DFT results

We ran r²SCAN on AgCuO2 [C2/m] (r2SCAN structure, axes b < c < a) (remark: its Fermi surface is small, so slight doping could change this greatly; it has a gap, or nearly one, in some functional, so may be no metal; the lattice has imaginary phonons at 295 K in one or more functionals) and found that its ρλ product (constant mean free path, from the direction-averaged conductivity) is 171 ×10⁻¹⁶ Ω m².
We ran LAK on the Ir-Al compound Ir$_2$Al$_9$ [P2$_1$/c] (relaxed using the r2SCAN functional, a the shortest axis and c the longest) and found that its ρλ product (constant mean free path, from the direction-averaged conductivity) is 29.9 ×10⁻¹⁶ Ω m².
When CaRh$_2$Ge$_2$ (calcium rhodium germanide) [I4/mmm] is calculated with TASK (remark: not checked against measurements), the a-axis ρ₀λ figure of merit in the constant-mean-free-path approximation is 20.6 ×10⁻¹⁶ Ω m², the resistivity–mean free path product for transport along c, constant-λ approximation is 14.7 ×10⁻¹⁶ Ω m² and the ρλ averaged over directions at constant λ is 18.2 ×10⁻¹⁶ Ω m².
We ran r²SCAN on the Cd-In compound Cd$_3$In [Pm$\bar{3}$m] (remark: not checked against measurements; the lattice has imaginary phonons at 295 K in one or more functionals) and found that its ρ₀λ figure of merit in the constant-mean-free-path approximation is 8.59 ×10⁻¹⁶ Ω m².
We ran r²SCAN on the Lu-Pt compound Lu$_3$Pt$_4$ [R$\bar{3}$] (crystal structure from r2SCAN) and found that its a-axis ρ₀λ figure of merit in the constant-mean-free-path approximation is 25.9 ×10⁻¹⁶ Ω m², its resistivity–mean free path product for transport along c, constant-λ approximation is 22.3 ×10⁻¹⁶ Ω m² and its ρλ product (constant mean free path, from the direction-averaged conductivity) is 24.6 ×10⁻¹⁶ Ω m².
We ran HSE06 on beta-MgAgSb (crystal structure from r2SCAN) and found that its a-axis ρ₀λ figure of merit in the constant-mean-free-path approximation is 67.8 ×10⁻¹⁶ Ω m², its resistivity–mean free path product for transport along c, constant-λ approximation is 75.8 ×10⁻¹⁶ Ω m² and its ρλ product (constant mean free path, from the direction-averaged conductivity) is 70.2 ×10⁻¹⁶ Ω m².
We ran LAK on orthorhombic Pt$_3$Si (r²SCAN geometry, c < a < b setting) and found that its a-axis ρ₀λ figure of merit in the constant-mean-free-path approximation is 34.4 ×10⁻¹⁶ Ω m², its (ρ₀λ)_b, constant mean free path is 23.5 ×10⁻¹⁶ Ω m², its resistivity–mean free path product for transport along c, constant-λ approximation is 29.3 ×10⁻¹⁶ Ω m² and its ρλ product (constant mean free path, from the direction-averaged conductivity) is 28.3 ×10⁻¹⁶ Ω m².
When La$_2$Ir$_3$Ge$_5$ (lanthanum iridium germanide) [Ibam] (r²SCAN geometry, c < a < b setting) is calculated with HSE06, the a-axis ρ₀λ figure of merit in the constant-mean-free-path approximation is 37.7 ×10⁻¹⁶ Ω m², the (ρ₀λ)_b, constant mean free path is 31.9 ×10⁻¹⁶ Ω m², the resistivity–mean free path product for transport along c, constant-λ approximation is 31.6 ×10⁻¹⁶ Ω m² and the ρλ product (constant mean free path, from the direction-averaged conductivity) is 33.5 ×10⁻¹⁶ Ω m².
We ran HSE06 on the Rh-Ga compound Rh$_3$Ga$_5$ [P$\bar{1}$] (relaxed using the r2SCAN functional, a the shortest axis and c the longest) and found that its ρλ product (constant mean free path, from the direction-averaged conductivity) is 54.9 ×10⁻¹⁶ Ω m².
We ran HSE06 on BaMg$_2$Si$_2$ (barium magnesium silicide) [I4/mmm] (crystal structure from r2SCAN) and found that its a-axis ρ₀λ figure of merit in the constant-mean-free-path approximation is 66.3 ×10⁻¹⁶ Ω m², its resistivity–mean free path product for transport along c, constant-λ approximation is 94.1 ×10⁻¹⁶ Ω m² and its ρλ product (constant mean free path, from the direction-averaged conductivity) is 73.5 ×10⁻¹⁶ Ω m².
When NiAs-type NiBi (crystal structure from r2SCAN) is calculated with r²SCAN, the a-axis ρ₀λ figure of merit in the constant-mean-free-path approximation is 8.44 ×10⁻¹⁶ Ω m², the resistivity–mean free path product for transport along c, constant-λ approximation is 10.6 ×10⁻¹⁶ Ω m² and the ρλ product (constant mean free path, from the direction-averaged conductivity) is 9.05 ×10⁻¹⁶ Ω m².
We ran r2SCAN+SOC on YPt$_2$B (yttrium platinum boride) [P6$_2$22] (crystal structure from r2SCAN) and found that its a-axis ρ₀λ figure of merit in the constant-mean-free-path approximation is 92.3 ×10⁻¹⁶ Ω m², its resistivity–mean free path product for transport along c, constant-λ approximation is 58.2 ×10⁻¹⁶ Ω m² and its ρλ product (constant mean free path, from the direction-averaged conductivity) is 77.3 ×10⁻¹⁶ Ω m².